Q: What does DFT-LDA give for CaCl₂ (space group Fm3̄m)?
A: The elastic modulus C44 is 8.50 GPa, the VRH Poisson's ratio is 0.346, the polycrystalline P-wave velocity is 5.249 km s⁻¹, the polycrystalline shear wave velocity is 2.549 km s⁻¹ and the θD from the mean sound velocity is 299.0 K.

Task: estimate the GGA-PBEsol result for AlBPSb (space group P3m1).
Answer: elastic modulus C13 33.32 GPa, elastic modulus C33 225.1 GPa, elastic modulus C44 41.66 GPa, VRH Poisson's ratio 0.234, empirical Vickers hardness estimate 8.866 GPa and polycrystalline P-wave velocity 6.419 km s⁻¹

Q: What does GGA-PBEsol give for Pt2Si (space group I4/mmm) (+3% biaxial strain in the (001) plane, other dimensions held)?
A: The D(E) averaged from about 0.2 eV below to about 0.2 eV above EF is 0.354 states/eV per atom, the ⟨vF⟩ is 7.799 10⁵ m/s, the Drude plasma energy ħω_p averaged over directions is 6.723 eV, the in-plane Drude plasma frequency is 5.798 eV, the Drude ħω_p (c-axis component) is 8.267 eV and the direction-averaged resistivity scaling figure of merit (ρ0λ) is 11.20 10⁻¹⁶ Ω m².

Q: What does GGA-PBEsol give for Au₂S (space group Pn3̄m) (at 1 GPa)?
A: The calculated band gap is 1.89 eV.

Q: What does GW (G0W0 from PBE) give for Be₂C (space group Fm3̄m) (+1.5% biaxial strain in the (001) plane)?
A: The calculated band gap is 1.72 eV.

Task: estimate the PET-OMat-S (machine-learned potential) result for AlAs.
Answer: mean phonon thermal conductivity κph at a temperature of 300 K 73.82 W/(m K) and κl,avg (300 K, no isotope scattering) 73.82 W/(m K)
Experimentally, it has a thermal conductivity of 0.91 W/(cm K) (zincblende, 300 K).

Q: What does GGA-PBEsol give for rock-salt HfC (space group Fm-3m) (+3% uniaxial strain along [001])?
A: The ρλ along the c-axis is 25.38 10⁻¹⁶ Ω m², the E_strained − E_unstrained is 15.38 meV atom⁻¹ and the axial stress under uniaxial loading (tensile positive) is 12.91 GPa.

Q: What does GGA-PBEsol give for NbRuSi (space group F-43m)?
A: The D(E) averaged from about 0.2 eV below to about 0.2 eV above EF is 1.184 states/eV per atom, the ⟨vF⟩ is 3.208 10⁵ m/s, the modulus of rigidity (Hill average) is 54.98 GPa, the Young's modulus E in the Hill approximation is 151.0 GPa, the elastic modulus C11 is 252.8 GPa and the elastic modulus C12 is 170.6 GPa.

Task: estimate the r²SCAN result for rock-salt LaTe (space group Fm3̄m) (at 3 GPa).
Answer: mean free path of electrons at 300 K 5.704 nm

Q: What does WC give for HfNiGe (space group F-43m) (-2.4% biaxial strain in the (001) plane)?
A: The electron effective mass is 0.65 mₑ.

Task: estimate the PET-OMAD-S (machine-learned potential) result for B20 CoSi (space group P213) (at 1.5 GPa).
Answer: polycrystalline P-wave velocity 7.578 km s⁻¹, polycrystalline shear wave velocity 4.214 km s⁻¹ and θD from the mean sound velocity 638.8 K
Measurements on CoSi (B20, P213) at ambient pressure find a Debye temperature of 625 K (from elastic constants).

Task: estimate the PET-OMat-S (machine-learned potential) result for B₂AsSb (space group P4̄m2).
Answer: average volume per atom 16.1 Å³ per atom

Task: estimate the PET-OMat-S (machine-learned potential) result for Ti₂CSn MAX phase (+2% uniaxial strain along [0001]).
Answer: average volume per atom 15.2 Å³ per atom

Task: estimate the GGA-PBEsol result for CaCN₂ (space group R3̄m) (+0.75% biaxial strain in the (0001) plane).
Answer: modulus of rigidity (Hill average) 19.64 GPa, Young's modulus E in the Hill approximation 54.00 GPa, elastic modulus C11 100.0 GPa, elastic modulus C12 35.72 GPa and elastic modulus C13 54.17 GPa

Q: What does GGA-PBEsol give for AgCuIn₃ (space group P3m1)?
A: The crystal density is 8.302 g/cm^3, the mean nearest-neighbour (NN) spacing is 2.774 angstrom, the unit-cell parameter a is 4.558 angstrom, the c is 5.736 angstrom and the In-site bond distance averaged over the first neighbor shell is 3.020 angstrom.

Q: What does PET-OMAD-S (machine-learned potential) give for LiI (space group P6₃mc)?
A: The modulus of rigidity (Hill average) is 3.58 GPa, the Young's modulus E in the Hill approximation is 9.91 GPa, the energy relative to the rock-salt phase is 7.43 meV atom⁻¹, the VRH Poisson's ratio is 0.386, the polycrystalline P-wave velocity is 2.344 km s⁻¹ and the polycrystalline shear wave velocity is 1.011 km s⁻¹.
When LiI (Fm-3m) is measured, the longitudinal speed of sound is 2.85 km/s (298 K). When LiI (NaCl structure, Fm-3m) is measured, the Young's modulus is 27.45 GPa (polycrystal, 298 K, Voigt-Reuss-Hill average of single-crystal constants, from single-crystal elastic constants) and the transverse speed of sound is 1.609 km/s (polycrystal, derived from elastic constants and density, VRH average). When LiI (rock salt, Fm-3m) is measured, the shear modulus is 10.89 GPa (single crystal, 295 K, Hill average of single-crystal constants, ultrasonic pulse) and the Poisson's ratio is 0.261 (single crystal, 295 K, Hill average of single-crystal constants, ultrasonic pulse).

Task: estimate the WC result for ZnSe (space group P6₃/mmc) (remark: doubtful: it includes the strain energy of another functional's geometry).
Answer: E − EWZ 267.4 meV atom⁻¹

Task: estimate the GGA-PBEsol result for HfNbCN (space group I41md) (on the lattice of TiNbCN).
Answer: mean nearest-neighbour (NN) spacing 2.152 angstrom and Hf-site bond length averaged over the 6 nearest neighbours 2.168 angstrom

Task: estimate the WC result for ordered In₀.₂₅Al₀.₇₅P (space group P4̄3m).
Answer: average volume per atom 21.9 Å³ per atom

Task: estimate the GGA-PBEsol result for CaIrSi3 (space group I4mm) (on the lattice of LaIrSi3).
Answer: mean nearest-neighbour (NN) spacing 2.520 angstrom and Ca-site bond length averaged over the 17 nearest neighbours 3.256 angstrom

Task: estimate the PET-OMAD-S (machine-learned potential) result for ilmenite-type CdGeO₃.
Answer: modulus of rigidity (Hill average) 52.84 GPa, Young's modulus E in the Hill approximation 143.1 GPa, elastic modulus C11 297.6 GPa, elastic modulus C12 143.3 GPa, elastic modulus C13 99.20 GPa and elastic modulus C33 221.1 GPa

Task: estimate the GGA-PBEsol result for Ca₂NCl (space group R3̄m).
Answer: elastic modulus C33 112.9 GPa, elastic modulus C44 35.67 GPa, VRH Poisson's ratio 0.232, polycrystalline P-wave velocity 6.428 km s⁻¹, polycrystalline shear wave velocity 3.799 km s⁻¹ and θD from the mean sound velocity 474.1 K

Q: What does GGA-PBE give for IrCu (space group P6̄m2)?
A: The elastic modulus C13 is 135.6 GPa, the elastic modulus C33 is 350.1 GPa, the elastic modulus C44 is 53.27 GPa, the Drude plasma energy ħω_p averaged over directions is 5.912 eV, the in-plane Drude plasma frequency is 6.652 eV and the Drude ħω_p (c-axis component) is 4.045 eV.

Q: What does GGA-PBEsol give for AlN (+3% uniaxial strain along [11-20])?
A: The hole effective mass (harmonic mean over directions) is 0.642 mₑ, the E_strained − E_unstrained is 8.696 meV atom⁻¹ and the axial stress under uniaxial loading (tensile positive) is 8.782 GPa.